cleavage of the Si–O bond in Si(OH)<sub>3</sub>-OH by aqueous H<sub>3</sub>PO<sub>4</sub>, cluster-continuum, 1 added explicit waters, etchant at 1 M, addition–elimination via an adduct | DLPNO-CCSD(T)/CBS//B3LYP-D4 plus ωB97M-V/SMD solvation (remark: this method missed its lab check) | Gibbs energy change ΔG for forming the prereaction complex from the separated reactants at 25 °C 12.0 kJ mol⁻¹ | relative Gibbs energy of intermediate 1 (adduct, 25 °C, separated reactants = 0) 59.6 kJ mol⁻¹ | relative free energy of the second transition structure (H transfer) at 25 °C, with the sum of the isolated reactants set to zero 61.5 kJ mol⁻¹ | G(INT2, adduct) − G(separated reactants) at 25 °C 35.8 kJ mol⁻¹ | Gibbs free energy of TS3 (Si-O bond cleavage) relative to the separated reactants at 25 °C 36.8 kJ mol⁻¹ | Gibbs free energy of the product complex relative to the separated reactants at 25 °C 10.4 kJ mol⁻¹
hydrolytic cleavage of the vanadium–oxygen bond of the V<sub>2</sub>O<sub>5</sub> model compound VO(OH)<sub>2</sub>-OVO(OH)<sub>2</sub> by H<sub>3</sub>O⁺ in aqueous acid, hydrolytic pathway, 1 M etchant, 3 added explicit waters | LC-ωPBE-D3(BJ)/SMD//B3LYP-D4 (remark: this method missed its lab check; includes the metal's uptake of water; the metal may hold too few waters; forms with a further bridge, which can be much lower, were left out) | Gibbs energy change ΔG for forming the prereaction complex from the separated reactants at 25 °C 48.0 kJ mol⁻¹
H<sub>3</sub>O⁺-assisted cleavage of the Ge–Si bond by HF in water for the GeH(SiH<sub>3</sub>)<sub>2</sub>-SiH<sub>3</sub> cluster model of SiGe, 3 further explicit H2O molecules, [etchant] 1 M, preassociated, dissociative path | ωB97M-V/SMD//B3LYP-D4 (remark: this method missed its lab check) | Gibbs energy change ΔG for forming the prereaction complex from the separated reactants at 25 °C 33.2 kJ mol⁻¹ | Gibbs energy of the first transition state relative to the separated reactants (Ge-Si breaks and 2 H transfers, 25 °C) 188.2 kJ/mol | G(intermediate) − G(separated reactants) at 25 °C (bond cleaved, no new bond in its place) 134.7 kJ mol⁻¹ | Gibbs energy at 25 °C of the second transition state, where the germanium–fluorine bond forms, referenced to infinitely separated reactants 142.1 kJ mol⁻¹ | Gibbs free energy of the product complex relative to the separated reactants at 25 °C 23.6 kJ mol⁻¹
breaking of the Sc-O bond by aqueous F⁻ in scandium silicate modeled as the cluster Sc(OH)<sub>2</sub>(H<sub>2</sub>O)-OSi(OH)<sub>3</sub>, extra explicit waters: 3, etchant: 1 M, path: new group binds to the metal first | PBE0-D3(BJ)/SMD//B3LYP-D4 (remark: this method missed its lab check; includes the metal's uptake of water; the metal may hold too few waters; forms with a further bridge, which can be much lower, were left out) | Gibbs energy change ΔG for forming the prereaction complex from the separated reactants at 25 °C -33.5 kJ mol⁻¹ | activation free energy from the separated reactants to the first transition state (Sc–F bond formation) at 25 °C -10.5 kJ mol⁻¹ | Gibbs free energy of the first intermediate (bond intact, new non-water ligand on the metal) relative to the separated reactants at 25 °C -54.5 kJ mol⁻¹ | relative Gibbs energy of TS2 (2 H transfers, 25 °C, separated reactants = 0) -31.2 kJ mol⁻¹ | G(INT2) − G(separated reactants) at 25 °C (bond intact, new non-aqua ligand on the metal) -29.4 kJ mol⁻¹ | Gibbs free energy of TS3 (Sc-O bond cleavage) relative to the separated reactants at 25 °C -16.5 kJ mol⁻¹
hydrolysis of the Sc–O bond in the Sc<sub>2</sub>O<sub>3</sub> cluster model Sc(OH)F(H<sub>2</sub>O)-OSc(OH)<sub>2</sub>(H<sub>2</sub>O) by H2O in aqueous solution, microsolvated by 3 additional waters, hydrolysis in pure water | ωB97M-V/C-PCM//B3LYP-D4 (remark: this method missed its lab check; includes the metal's uptake of water; the metal may hold too few waters; forms with a further bridge, which can be much lower, were left out) | Gibbs energy change ΔG for forming the prereaction complex from the separated reactants at 25 °C -108.2 kJ mol⁻¹ | Gibbs free energy of activation for Sc–O bond cleavage at 25 °C relative to the separated reactants -66.6 kJ mol⁻¹ | Gibbs free energy of the product complex relative to the separated reactants at 25 °C -82.4 kJ mol⁻¹
Si-Ge bond breaking by HF(aq) in SiGe modeled as a SiH<sub>2</sub>(GeH<sub>3</sub>)-GeH<sub>3</sub> cluster, explicit solvation by 6 further H2O, 1 mol dm⁻³ etchant, by an associative mechanism | LC-ωPBE-D3(BJ)/SMD//B3LYP-D4 (remark: this method missed its lab check) | Gibbs energy change ΔG for forming the prereaction complex from the separated reactants at 25 °C 27.0 kJ mol⁻¹ | activation free energy from the separated reactants to the first transition state (Si–F bond formation) at 25 °C 75.3 kJ mol⁻¹ | relative Gibbs energy of intermediate 1 (adduct, 25 °C, separated reactants = 0) 73.3 kJ mol⁻¹ | Gibbs free energy of the second intermediate (bond cleaved, new group on the central atom) relative to the separated reactants at 25 °C 110.6 kJ mol⁻¹ | Gibbs free energy of the product complex relative to the separated reactants at 25 °C -19.8 kJ mol⁻¹
aqueous-phase oxidation of the Si-Si bond of Si(OH)<sub>3</sub>-Si(GeH<sub>3</sub>)<sub>3</sub> (SiGe cluster model) by HO<sub>2</sub>⁻, reactants plus 3 explicit H2O, etchant conc. 1 M, multistep oxidative route | PBE0-D3(BJ)/SMD//B3LYP-D4 (remark: this method missed its lab check) | Gibbs energy change ΔG for forming the prereaction complex from the separated reactants at 25 °C -22.6 kJ mol⁻¹ | activation free energy from the separated reactants to the first transition state (Si–O bond formation) at 25 °C 25.2 kJ mol⁻¹ | Gibbs free energy of the intermediate (adduct) relative to the separated reactants at 25 °C 4.7 kJ mol⁻¹ | Gibbs free energy of TS2 (Si–O bond formation, Si–Si and O–O bond cleavage, 2 H transfers) relative to the separated reactants at 25 °C 19.3 kJ mol⁻¹ | Gibbs free energy of the product complex relative to the separated reactants at 25 °C -506.7 kJ mol⁻¹
aqueous cleavage of the Si-O bond of Si(OH)3-OAl(OH)3⁻ (a cluster model of a silicate of Al) by HF with H3O⁺, with 3 extra water molecules treated explicitly, 1 mol L⁻¹ preassembled etchant, via an associative pathway | ωB97M-V/C-PCM//B3LYP-D4 (remark: this method missed its lab check; includes the metal's uptake of water; the metal may hold too few waters; forms with a further bridge, which can be much lower, were left out) | Gibbs energy change ΔG for forming the prereaction complex from the separated reactants at 25 °C -73.3 kJ mol⁻¹ | activation free energy from the separated reactants to the first transition state (Si–F bond formation) at 25 °C -29.7 kJ mol⁻¹ | relative Gibbs energy of intermediate 1 (adduct, 25 °C, separated reactants = 0) -34.5 kJ mol⁻¹ | relative Gibbs energy of TS2 (2 H transfers, 25 °C, separated reactants = 0) -19.6 kJ mol⁻¹